crystal; symmetry; system; method; remark; surface energy σ [J m-2]
SrCu6Si2; P4/mmm; (102) face; DFT-r2SCAN; -; 1.23
kagome FeSn; -; (30-31) face; DFT-r2SCAN; -; 1.11
PbHg7Zn8S16; P1; (2-15) surface; DFT-r2SCAN; -; 0.27
Ag2CdSiTe3S; Cm; (010) surface; DFT-r2SCAN; -; 0.36
Tb2Ir2Pb; C2/c; (11-3) face; DFT-r2SCAN; -; 1.16
K3In2Te4; Pnnm; (021) face; DFT-r2SCAN; -; 0.18
GaAlN2; P3m1; (01-13) face; r2SCAN+rVV10; -; 2.94
ScSi2; I4_1/amd; (105) face; DFT-r2SCAN; -; 0.50
Ca2Zn3Ga; Cm; (20-1) face; DFT-r2SCAN; -; 0.73
Sc4Ir7Ge6; Im-3m; (111) face; DFT-r2SCAN; -; 1.84
Tb2Ir2Hg; C2/c; (010) face; DFT-PBEsol; -; 1.32
CaY2Ge4O12; Cmme; (010) surface; DFT-r2SCAN; perhaps lowered by a distortion; 1.18
Nb6PdPt; Pm-3; (221) face; DFT-r2SCAN; -; 2.57
Ta7Ni6; R-3m; (10-11) face, without spin polarization; DFT-r2SCAN; -; 2.84
rhombohedral double perovskite La2NiMnO6; -; (10-11) face; DFT-r2SCAN; -; 1.58
Li4OCl2; I4/mmm; (001) surface; DFT-r2SCAN; -; 0.22
Cs2Zn3SnP4; Ibam; (123) face; DFT-r2SCAN; -; 0.35
Cu2SeBr; I-42d; (111) face; r2SCAN+rVV10; -; 0.43
ilmenite-type NaNbO3; R-3; (0001) surface; r2SCAN+rVV10; -; 0.57
AgPtPS2; Cmc2_1; (010) face; DFT-r2SCAN; -; 0.65
hexagonal delafossite CuScO2; -; (21-30) face; DFT-r2SCAN; -; 1.11
MnSc2O4; Fd-3m; (310) face; r2SCAN+U; -; 1.52
chalcopyrite MgSnSb2; -; (100) face; DFT-r2SCAN; -; 0.52
UZrC2; R-3m; (10-14) surface; DFT-r2SCAN; -; 1.63
W3CoB3; Cmcm; (113) face, without spin polarization; DFT-r2SCAN; -; 3.20
Ag2GaBS4; I-4; (102) face; r2SCAN+rVV10; -; 0.58
Cu8InGa7O16; P1; (-111) face; DFT-r2SCAN; may be polar; 0.81
Ba(O2)2; P-1; (02-1) surface; DFT-r2SCAN; perhaps lowered by a distortion; 0.22
ScRh16Pt7; Cm; (100) face; DFT-r2SCAN; -; 2.49
Sc2Ti3Si4; P2_1/c; (001) face; DFT-r2SCAN; -; 2.02
BaZr(AsO4)2; C2/m; (101) face; DFT-r2SCAN; -; 0.60
NdGaSb2; I-42d; (118) face; DFT-r2SCAN; -; 0.74